Computed values

At the r2SCAN+rVV10 level, the (001) face of powellite (MoCaO4) (thickness t = 11.3 Å) shows a VBM depth below vacuum of 7.7 eV.
At the HISS level, a (11-20)-oriented Zn3BeSe4 surface (No. 160) (thickness t = 5.8 Å) shows a VBM depth below vacuum of 6.7 eV.
According to GGA-PBEsol, the (110) surface of Na3BiO4 (P2/c) (8.5 Å film) (remark: doubtful: the cell's symmetry or starting geometry may have kept it from a lower structure) has a VBM depth below vacuum of 4.2 eV.
According to r2SCAN meta-GGA, the (11-20) surface of RbKZn2P2 (P-3m1) (4.0 Å film) has a VBM depth below vacuum of 3.2 eV.
According to HSEsol, a neutral missing Te atom (v(Te)) (site 1 of 2) in a sheet of AlCuTe2 (36-atom simulation cell) has a VBM depth below vacuum of 5.3 eV.
At the r2SCAN meta-GGA level, a P-for-S substitution (P(S)) (site 2 of 2) in a sheet of In4Se3S (substituted fraction x = 1/4) shows a VBM depth below vacuum of 6.1 eV.
At the HSE06 hybrid DFT level, a film, in (001) orientation, of AgRbS3 (around 10 Å in thickness, indices relative to the ordered structure's axes, outermost S exchanged for O) shows a VBM depth below vacuum of 4.6 eV.
According to HLE16, a (11-20)-oriented Al3In2P3Sb2 surface (No. 160) (thickness t = 6.2 Å) has a VBM depth below vacuum of 6.1 eV.
At the mTASK level, a (110)-oriented ZnO2 surface (No. 205) (thickness t = 8.6 Å) shows a VBM depth below vacuum of 5.1 eV.
According to GGA-PBEsol, an ultrathin sheet of AsSe2 has a VBM depth below vacuum of 4.9 eV.
According to r2SCAN meta-GGA, the (11-20) surface of Ga3Al2N2As3 (R3m) (3.7 Å film) has a VBM depth below vacuum of 5.7 eV.
According to DFT-LDA, an ultrathin sheet of ZrTl2Br6 (No. 148) (1L nanosheet) has a VBM depth below vacuum of 6.9 eV.
According to r2SCAN meta-GGA, an ultrathin sheet of SnPdSe4 (No. 12) (4 monolayers) has a VBM depth below vacuum of 5.6 eV.
According to HSE06 hybrid DFT, a (100)-oriented BiAgBa surface (No. 129) (thickness t = 5.0 Å) has a VBM depth below vacuum of 2.8 eV.
At the r2SCAN+SOC level, a (100)-oriented Ga2InN2As surface (No. 44) (thickness t = 3.4 Å) shows a VBM depth below vacuum of 4.5 eV.
At the GAM level, a (010)-oriented MgCaF4 surface (No. 15) (thickness t = 10.8 Å) shows a VBM depth below vacuum of 9.1 eV.